{"compound": "CaMn4Sn2", "space_group": "P42/mnm", "method": "r2SCAN meta-GGA", "formation enthalpy [eV per atom]": -0.23}
{"compound": "Ti5VGa2", "space_group": "P-4m2", "method": "DFT (PBEsol)", "net magnetic moment μ [μ_B/atom]": 0.00}
{"compound": "Fe8Si3O16", "space_group": "P1", "method": "r2SCAN+U", "mass per unit volume [g/cm3]": 4.50, "energy relative to the most stable decomposition products [meV/atom]": 63}
{"compound": "TlCaI3", "space_group": "Cmcm", "method": "DFT (PBE)", "average volume per atom [Å3/atom]": 41.6}
{"compound": "ZnMo2Re2S8", "space_group": "Imm2", "method": "r2SCAN meta-GGA", "mass per unit volume [g/cm3]": 6.48, "energy relative to the most stable decomposition products [meV/atom]": 4, "atomisation energy per atom [eV per atom]": 4.80}
{"compound": "YU2S2", "space_group": "R-3m", "method": "r2SCAN meta-GGA", "mass per unit volume [g/cm3]": 10.29, "atomisation energy per atom [eV per atom]": 5.73, "density of states at the Fermi level [per eV per atom]": 0.835}
{"compound": "RbAlF4", "space_group": "P4/mbm", "method": "r2SCAN+rVV10", "bulk modulus [GPa]": 57}
{"compound": "Nd2CrN2S", "space_group": "Pmmn", "method": "r2SCAN linear response", "spin-wave bandwidth (linear response) [meV]": 174, "Curie-Weiss temperature from linear response [K]": -1095, "linear-response magnon speed [km s⁻¹]": 74.1}
{"compound": "AlTi3N5", "space_group": "Cm", "method": "HSE06 hybrid DFT", "calculated smallest direct gap [eV]": 2.61}
{"compound": "Hg3CrO6", "space_group": "P-1", "method": "r2SCAN+rVV10", "calculated smallest direct gap [eV]": 1.57}
{"compound": "LuYFe3Co", "space_group": "P63mc", "method": "r2SCAN meta-GGA", "mass per unit volume [g/cm3]": 8.43, "energy relative to the most stable decomposition products [meV/atom]": 47, "atomisation energy per atom [eV per atom]": 4.61, "density of states at the Fermi level [per eV per atom]": 0.36}
{"compound": "RbFeCl3", "space_group": "Cmmm", "experimental value": "RbFeCl3 (P63/mmc): Néel temperature 2.55 K (3-d ordering of ferromagnetic chains)", "method": "r2SCAN+U+rVV10 fit to orders, Monte Carlo", "antiferromagnetic ordering temperature T_N by total-energy mapping [K]": 162}
{"compound": "TlLuOS", "space_group": "P-3m1", "method": "r2SCAN+rVV10", "formation enthalpy [eV per atom]": -2.32}
{"compound": "Rb3Mo7S14F3", "space_group": "P-6", "method": "r2SCAN+rVV10", "net magnetic moment μ [μ_B/atom]": 0.00}
{"compound": "TlPt2S3", "space_group": "R-3m", "method": "HSE06 hybrid DFT", "calculated smallest direct gap [eV]": 1.53}
{"compound": "KLaHf2S6", "space_group": "C2/m", "method": "r2SCAN meta-GGA", "formation enthalpy [eV per atom]": -1.95}
{"compound": "Li2MoBr6", "space_group": "R-3", "method": "r2SCAN+U+rVV10", "average volume per atom [Å3/atom]": 25.5}
{"compound": "thenardite (Na2SO4)", "experimental value": "density 2680 kg/m³ (orthorhombic, 298 K), cohesive energy 2877.2 kJ/mol (298 K)", "method": "r2SCAN meta-GGA", "mass per unit volume [g/cm3]": 2.70, "atomisation energy per atom [eV per atom]": 4.32}
{"compound": "Tl3CuF6", "space_group": "C2/m", "method": "r2SCAN meta-GGA", "maximum local magnetic moment [μ_B]": 1.11, "saturation magnetic polarisation J_s [T]": 0.00, "energy gain of the FM state over the most stable alternative spin configuration [meV per magnetic atom]": -45}
{"compound": "RuSbS", "space_group": "F-43m", "method": "DFT (PBE)", "net magnetic moment μ [μ_B/atom]": 0.00}
{"compound": "CuFeO(AsO4)", "space_group": "C2/c", "method": "r2SCAN meta-GGA", "formation enthalpy [eV per atom]": -1.25}
{"compound": "Ti2Ta3C3Br", "space_group": "P-3m1", "method": "r2SCAN+rVV10", "mass per unit volume [g/cm3]": 10.14, "energy relative to the most stable decomposition products [meV/atom]": 33, "atomisation energy per atom [eV per atom]": 7.53, "density of states at the Fermi level [per eV per atom]": 0.37}
{"compound": "CsLiCr2As2", "space_group": "P4/nmm", "method": "r2SCAN+rVV10", "formation enthalpy [eV per atom]": -0.41}
{"compound": "GdWO4Cl", "space_group": "C2/m", "method": "r2SCAN meta-GGA", "remark": "the magnetic order is undecided", "maximum local magnetic moment [μ_B]": 6.88, "saturation magnetic polarisation J_s [T]": 0.00, "energy gain of the FM state over the most stable alternative spin configuration [meV per magnetic atom]": 0.0}